half-Heusler MgPtSb (F-43m), (001) top surface, current along [110], single crystal with fully diffuse surfaces by r2SCAN + a Boltzmann size-effect model (remark: not checked against measurements; its bulk resistivity comes from a calculation that missed its lab check) -> resistivity of a 5 nm wide square wire at 295 K 36.1 μΩ·cm, resistivity of a 10 nm wide square wire at 295 K 23.3 μΩ·cm, resistivity of a 20 nm wide square wire at 295 K 17.0 μΩ·cm
unpassivated clean GaN(10-10) surface, reaction Ga(CH3)3(g) → Ga(CH3)2* + CH3* (dissociative adsorption; Ga(CH3)2 goes to the N atom and CH3 to the Al atom) at two bonded surface atoms (bare Al and bare N), 1.32 nm² simulation cell by RPBE//r2SCAN+rVV10 (remark: not checked against measurements) -> reaction energy ΔE, separated reactants → product -1.19 eV
aqueous conversion of [Sc(C2O4)(H2O)5]⁺ (capped trigonal prismatic, singlet, ligand bound by 2 carboxyl O) to [Sc(C2O4)(H2O)6]⁺ (square antiprismatic, singlet, ligand bound by 2 carboxyl O), balanced by liquid water; ligand, in any protonation state: oxalate by ωB97M-V/SMD//B3LYP-D4 with no outer waters (remark: not checked against measurements) -> ΔG⦵ at 25 °C 10.9 kJ/mol
clean Si(111)-(2×2) adatom reconstruction, reaction SnH4(g) → SnH3* + H* (dissociative adsorption; SnH3 goes to the Si adatom and H to the Si rest atom) at an adatom and the nearest rest atom (bare Si and bare Si), 1.54 nm² simulation cell by r2SCAN+rVV10 -> ΔZPE‡ (transition state minus adsorbed state) -0.04 eV, zero-point vibrational contribution to the energy of the activated complex, relative to the separated reactants -0.02 eV, ΔE$_{ZPE}$ of adsorption, prior to reaction 0.02 eV
decomposition of surface-bound SiHOC(CH$_{3}$)(CHC(CH$_{3}$)(O)) to adsorbed acetylacetonate and adsorbed SiH on iridium (111), acac: acetylacetonate by r2SCAN+rVV10//rev-vdW-DF2 (remark: the same calculation in rev-vdW-DF2 missed its lab check) -> energy barrier for the surface reaction from the adsorbed initial state 0.68 eV
gas-phase reaction GeH2 → GeH + H by a collision-limit estimate on ωB97M-V//PBE0-D3(BJ) (remark: not checked against measurements) -> upper limit of log10 k∞ (k∞ in s⁻¹) at 200 °C -15.7, upper limit of log10 k∞ (k∞ in s⁻¹) at 300 °C -10.2, upper limit of log10 k∞ (k∞ in s⁻¹) at 400 °C -6.3
an isolated pair of neutral Mg and Mo atoms, lowest electronic state found, relative to the separate atoms by scalar-relativistic PBE0 (remark: not checked against measurements) -> pair interaction energy at an interatomic distance of 1.8 Å 5.196 eV, pair interaction energy at an interatomic distance of 2 Å 2.731 eV, pair interaction energy at an interatomic distance of 2.2 Å 1.076 eV, pair interaction energy at an interatomic distance of 2.4 Å 0.198 eV, pair interaction energy at an interatomic distance of 2.6 Å -0.229 eV, pair interaction energy at an interatomic distance of 2.8 Å -0.400 eV
amorphous SiO$_{2}$ with 4.1 OH/nm², MoO2Cl2 adsorbed on a full inhibitor layer of acetic acid (bound by AcOH + OH* → C2H3O2* + H2O; 3.4 per nm²), less one molecule per cell,, 1.45 nm² periodic slab model by transition-state theory on rev-vdW-DF2//r2SCAN+rVV10 (remark: not checked against measurements; one patch of a glass that a learned potential made; the slab has a lower form; with estimated vibrations) -> Arrhenius desorption activation energy of the intact molecule at 400 °C 0.63 eV, 250 °C rate constant for desorption as the intact molecule, as log10(k/s⁻¹) 11.6, 400 °C rate constant for desorption as the intact molecule, as log10(k/s⁻¹) 12.9